First-principles data

compound & case & functional & remark & closest approach of the molecule's O to any surface Ti atom [Å] & closest approach of the molecule's C to any surface Ti atom [Å] & height of the precursor Mo atom above the topmost heavy atom of the undisturbed layer [Å] & adsorbate net charge from Bader analysis [e] \\
\hline
clean TiN(100) surface & Mo(CO)6 adsorbed on a full inhibitor layer of diethyl sulfide (bound by Et2S → C2H5S* + C2H5*; 2.2 per nm²), less one molecule per cell,, 1.78 nm² supercell & r²SCAN+rVV10 & the inhibitors move aside, over an unknown barrier & 2.11 & 2.21 & 0.3 & -1.07 \\